Crystal, Space group, Case, Functional, Remark, Specific surface energy [J m⁻²]
Y3Si2I, P-3m1, "(11-20) slab, slab thickness = 8.3 Å", DFT (PBEsol), -, 1.20
Li3As, Fm-3m, "(110) slab, slab thickness = 6.5 Å", vdW-DF, doubtful: it includes the strain energy of another functional's geometry, 0.80